DFT results

NbWS3Se in P3m1, Bi substituting for S (site 2 of 6), 1 in 24 / BEEF-vdW / electronic DOS in a window of about ±0.4 eV centered on the Fermi energy 0.459 states/eV per atom
zeta phase Zn13Fe / LDA / electronic DOS in a window of about ±0.4 eV centered on the Fermi energy 0.286 states/eV per atom
AlZnIr2Mn2Ti2 in P-4m2 / r2SCAN+rVV10 (remark: doubtful) / electronic DOS in a window of about ±0.4 eV centered on the Fermi energy 0.727 states/eV per atom / spin polarization ratio near the Fermi energy -26.88 % / highest spin moment of any atom 3.664 μ_B
IrB3 in P-6m2, neutral B vacancy (4-fold site), 72-atom cell / HSE / electronic DOS in a window of about ±0.4 eV centered on the Fermi energy 0.319 states/eV per atom
Zn-Al compound Zn13Al2 in R-3m / vdW-DF2 / electronic DOS in a window of about ±0.4 eV centered on the Fermi energy 0.292 states/eV per atom
LaNiAgSi2 (lanthanum nickel silver silicide) in P4/nmm / GGA-PBEsol / electronic DOS in a window of about ±0.4 eV centered on the Fermi energy 0.382 states/eV per atom
τ-MnAl in P4/mmm, Zn substituting for Mn, 1 in 16 / r2SCAN+rVV10 / electronic DOS in a window of about ±0.4 eV centered on the Fermi energy 0.505 states/eV per atom / spin polarization ratio near the Fermi energy -33.54 % / cell spin magnetic moment 40.27 μ_B / highest spin moment of any atom 2.984 μ_B
Ba3FeNb2O9 (barium iron niobium oxide) in P-3m1, Ti incorporated on the Nb sublattice, sublattice concentration 1/6 / GGA-PBEsol / electronic DOS in a window of about ±0.4 eV centered on the Fermi energy 0.169 states/eV per atom / spin polarization ratio near the Fermi energy -99.68 % / cell spin magnetic moment 13 μ_B / highest spin moment of any atom 3.680 μ_B
Hf3Ta4C7 in Cm, N substituting for C (site 6 of 7), 1 in 21 / HSE / electronic DOS in a window of about ±0.4 eV centered on the Fermi energy 0.220 states/eV per atom
Hf3Ta2C5 (hafnium tantalum carbide) in C2/m, neutral Hf on the Ta site, supercell of 30 atoms / r²SCAN / electronic DOS in a window of about ±0.4 eV centered on the Fermi energy 0.225 states/eV per atom
WTi3GeSi7 in P2 / BEEF-vdW / electronic DOS in a window of about ±0.4 eV centered on the Fermi energy 0.318 states/eV per atom
Nb2MoSe6 in P-1 / rVV10 / electronic DOS in a window of about ±0.4 eV centered on the Fermi energy 0.396 states/eV per atom
Ga4Al4N5As3 in Cm, neutral Ga-on-As antisite (next to 4 Ga), 32-atom cell / GGA-PBEsol / electronic DOS in a window of about ±0.4 eV centered on the Fermi energy 0.109 states/eV per atom
Nb5Ta3C6Si2 in P3m1, W incorporated on the Ta sublattice (site 3 of 3), 11.1% W-doped / r²SCAN (remark: doubtful) / electronic DOS in a window of about ±0.4 eV centered on the Fermi energy 0.383 states/eV per atom
Ti-Mo-Pt-Al compound TiMo5PtAl in Pmm2, neutral Pt on the Ti site, supercell of 32 atoms / GGA-PBEsol / electronic DOS in a window of about ±0.4 eV centered on the Fermi energy 0.794 states/eV per atom
YbIr2 in Fd-3m, Ca substituting for Yb, 1 in 8 / GGA-PBEsol / electronic DOS in a window of about ±0.4 eV centered on the Fermi energy 0.867 states/eV per atom
Ti-Cr-Co compound TiCrCo2 in P4/mmm, neutral Cr on the Ti site, supercell of 32 atoms / r2SCAN+rVV10 (remark: doubtful) / electronic DOS in a window of about ±0.4 eV centered on the Fermi energy 0.509 states/eV per atom / spin polarization ratio near the Fermi energy 69.77 % / cell spin magnetic moment 34.88 μ_B / highest spin moment of any atom 2.459 μ_B
CaY2HfP4 (calcium yttrium hafnium phosphide) in P2/m / LDA / electronic DOS in a window of about ±0.4 eV centered on the Fermi energy 0.169 states/eV per atom
WRh3 in P63/mmc, Pd substituting for W, 1 in 6 / GGA-PBEsol / electronic DOS in a window of about ±0.4 eV centered on the Fermi energy 0.894 states/eV per atom
Y-Mn-Au compound Y3MnAu5 in R-3, Cd incorporated on the Au sublattice (8-fold site), sublattice concentration 1/20 / GGA-PBEsol / electronic DOS in a window of about ±0.4 eV centered on the Fermi energy 0.624 states/eV per atom / spin polarization ratio near the Fermi energy -9.88 % / cell spin magnetic moment 15.63 μ_B / highest spin moment of any atom 3.918 μ_B
La-Pt-Sn compound LaPtSn in P31m, Sb incorporated on the Sn sublattice, sublattice concentration 1/9 / HSE / electronic DOS in a window of about ±0.4 eV centered on the Fermi energy 0.324 states/eV per atom
Mg-Pd-Sn compound Mg4Pd2Sn5 in P2/m, Cd incorporated on the Sn sublattice (site 2 of 3), sublattice concentration 1/15 / r²SCAN / electronic DOS in a window of about ±0.4 eV centered on the Fermi energy 0.321 states/eV per atom
HfTa5N6 in P-3m1, C substituting for N (site 3 of 3), 1 in 24 / GGA-PBEsol / electronic DOS in a window of about ±0.4 eV centered on the Fermi energy 0.312 states/eV per atom
Ba-Sr compound Ba5Sr4 in I4/mmm, neutral H interstitial, supercell of 27 atoms / OFR2 / electronic DOS in a window of about ±0.4 eV centered on the Fermi energy 1.459 states/eV per atom
Au-Cu compound Au5Cu3 in Cmmm, Cd incorporated on the Au sublattice (site 1 of 3), sublattice concentration 1/20 / r²SCAN / electronic DOS in a window of about ±0.4 eV centered on the Fermi energy 0.277 states/eV per atom
Ba-Ag-Ga compound Ba4Ag2Ga in R-3m, neutral Ba-site vacancy (13-fold site), supercell of 28 atoms / r²SCAN / electronic DOS in a window of about ±0.4 eV centered on the Fermi energy 0.809 states/eV per atom
V-Cr-Fe compound V4CrFe3 in P4/mmm, neutral vanadium-site vacancy (8-fold site), supercell of 32 atoms / r²SCAN (remark: doubtful) / electronic DOS in a window of about ±0.4 eV centered on the Fermi energy 0.763 states/eV per atom / spin polarization ratio near the Fermi energy 9.45 % / cell spin magnetic moment 8.139 μ_B / highest spin moment of any atom 1.917 μ_B
Sc4PdGa3 in Pmm2 / optB88-vdW / electronic DOS in a window of about ±0.4 eV centered on the Fermi energy 0.808 states/eV per atom
Mo2TaS3Se3 in Cm, neutral Se-site vacancy (site 2 of 3), supercell of 27 atoms / r2SCAN+SOC / electronic DOS in a window of about ±0.4 eV centered on the Fermi energy 0.372 states/eV per atom
Pd4CdGa in P1 / r2SCAN+D3(BJ) / electronic DOS in a window of about ±0.4 eV centered on the Fermi energy 0.316 states/eV per atom / Pd2Cd–Pd2Ga mixing energy (C2/m endmembers as reference) 8.241 meV/atom
Rh-Pt-Ga compound Rh3PtGa2 in P2/m, neutral Ga on the Pt site, supercell of 24 atoms / SG4 / electronic DOS in a window of about ±0.4 eV centered on the Fermi energy 0.641 states/eV per atom
La5Sb3 (lanthanum antimonide) in P63/mcm / LAK / electronic DOS in a window of about ±0.4 eV centered on the Fermi energy 0.933 states/eV per atom